DFT results

crystal  system  method  remark  N_broken (back bonds, per cell)
rearranged configuration of clean monoclinic HfO2(001) after Br-for-O substitution (5.7 O nm⁻², 2 Br per O)  simulation cell with a 1.05 nm² cross-section parallel to the surface  r²SCAN+rVV10  a rebuilt layer, which a real surface needn't reach  5
clean Ir(111) surface after uptake of 3.9 Cl atoms/nm²  simulation cell with a 0.76 nm² cross-section parallel to the surface  r²SCAN+rVV10  -  0.0
clean monoclinic ZrO2(-111) surface after O-to-S exchange at 3.0 sites per nm²  simulation cell with a 1.33 nm² cross-section parallel to the surface  r²SCAN+rVV10  -  0.0
Si0.5Ge0.5(100)-(2×1):H surface (one H on each dimer atom) with 0.8 O per nm² then adsorbed  simulation cell with a 1.23 nm² cross-section parallel to the surface  r²SCAN+rVV10  a rebuilt layer, which a real surface needn't reach; one random arrangement of the alloy  1
TiN(100), starting from the clean surface, with 2.8 N per nm² each exchanged for 3 Cl  simulation cell with a 0.71 nm² cross-section parallel to the surface  r²SCAN+rVV10  a rebuilt layer, which a real surface needn't reach  3
clean Mo(110) surface after uptake of 1.2 Cl atoms/nm²  simulation cell with a 0.84 nm² cross-section parallel to the surface  r²SCAN+rVV10  -  0.0
initially clean rutile TiO2(110) with 2.6 O atoms per nm² each replaced by 2 Br atoms  simulation cell with a 1.15 nm² cross-section parallel to the surface  r²SCAN+rVV10  a rebuilt layer, which a real surface needn't reach; sensitive to the slab's thickness  1
H-terminated Si(111) surface, one H atop each top Si atom, after F substitution of 5.2 H nm⁻²  simulation cell with a 1.15 nm² cross-section parallel to the surface  r²SCAN+rVV10  -  0.0
initially bare α-Al2O3(0001), after adsorbing 10.2 HF per nm²  1.37 nm² cell  r²SCAN+rVV10  a rebuilt layer, which a real surface needn't reach  12
HCl/AlN(10-10) (1.1 molecules nm⁻² adsorbed on the clean surface)  simulation cell with a 0.93 nm² cross-section parallel to the surface  r²SCAN+rVV10  -  0.0
clean Cu(111) surface after uptake of 1.5 Cl atoms/nm²  simulation cell with a 0.66 nm² cross-section parallel to the surface  r²SCAN+rVV10  -  0.0
reorganized amorphous SiO2 surface with F after removal of 2.1 O/nm² and addition of 2 F in place of each  simulation cell with a 1.45 nm² cross-section parallel to the surface  r²SCAN+rVV10  one patch of a glass that a learned potential made  0.0
hydroxylated wurtzite ZnO(0001), with 5.6 bridging OH per nm², after replacing 1.8 OH per nm² by Br  1.08 nm² cell  r²SCAN+rVV10  a rebuilt layer, which a real surface needn't reach; the polar slab has an unscreened field  2
clean Ag(111) surface after uptake of 6.9 Cl atoms/nm²  simulation cell with a 0.86 nm² cross-section parallel to the surface  r²SCAN+rVV10  -  0.0
hydroxylated β-Ga2O3(010) surface (5.8 terminal OH nm⁻², 5.8 bridging OH nm⁻²) after substitution of F for 8.7 OH nm⁻²  simulation cell with a 1.37 nm² cross-section parallel to the surface  r²SCAN+rVV10  a rebuilt layer, which a real surface needn't reach  4
clean W(110) surface after uptake of 3.5 Cl atoms/nm²  simulation cell with a 0.85 nm² cross-section parallel to the surface  r²SCAN+rVV10  -  0.0
clean Al(111) surface after uptake of 29.0 H atoms/nm²  simulation cell with a 0.83 nm² cross-section parallel to the surface  r²SCAN+rVV10  a rebuilt layer, which a real surface needn't reach  39
chlorine-modified amorphous InGaZnO4 (bare starting surface, 0.9 substitutions/nm², each replacing one O with 2 Cl)  simulation cell with a 1.16 nm² cross-section parallel to the surface  r²SCAN+rVV10  one patch of a glass that a learned potential made  0.0
Cl-adsorbed NiAl(110) (θ = 8.7 Cl/nm², initially adsorbate-free surface)  simulation cell with a 0.92 nm² cross-section parallel to the surface  r²SCAN+rVV10  -  0.0
GaN(10-10), starting from the clean surface, with 3.0 N per nm² each exchanged for 3 Cl  simulation cell with a 0.99 nm² cross-section parallel to the surface  r²SCAN+rVV10  a rebuilt layer, which a real surface needn't reach  2
(111) surface of cubic bixbyite In2O3, initially clean, after substitution of 2 F for each of 3.4 O atoms per nm²  simulation cell with a 1.78 nm² cross-section parallel to the surface  r²SCAN+rVV10  a rebuilt layer, which a real surface needn't reach  1